LAK on r²SCAN geometries predicts that an H atom (neighbours Ga at 1.68 Å (which has 4 O), Zn at 1.97 Å (3 O); nearest O at 2.50 and 2.67 Å) at an O vacancy holding one H (charge -1; as H on metal; the missing O was bonded to 1 In, 1 Ga and 2 Zn; nearest metals Ga at 1.9 Å, In at 2.2 Å, Zn at 2.2 Å, Zn at 2.7 Å and Zn at 3.6 Å) in a-InGaZnO<sub>4</sub> obtained at a quenching rate of 270 K ps⁻¹ (remark: such values missed their lab check, which had only other elements; a learned potential made the glass; it may ionize in a larger cell; metals trap two of the electrons, and in HSE06 such forms are almost never as stable as charge +1) has a nuclear quadrupole coupling constant C_Q of ²H of 0.052 MHz and an EFG asymmetry parameter η of 0.13.